{"compound": "ordered Mg₀.₂₅Hg₀.₇₅S₀.₇₅Se₀.₂₅", "space_group": "R3m", "method": "r2SCAN", "unit-cell edge length a [Å]": 4.192, "length of lattice vector c [Å]": 41.01, "density [g cm⁻³]": 6.396, "average nearest-neighbor distance [Å]": 2.535, "shortest interatomic distance [Å]": 2.451}
{"compound": "ordered Cs₀.₅Rb₀.₅ZnP", "space_group": "P3̄m1", "system": "(112̄0) slab, 8.1 Å slab", "method": "r2SCAN", "EA [eV]": 1.68}
{"compound": "BaGaAl", "space_group": "P4/nmm", "system": "(100) slab, 4.4 Å slab", "method": "N12-SX", "calculated minimum direct energy gap [eV]": 0.503}
{"compound": "MgSc₃Ir₂", "system": "(110)-oriented film, film thickness ~9 Å, plane indexed on the ordered lattice, Rh replacing the outermost Ir atoms", "method": "HSE06", "electron work function [eV]": 3.79}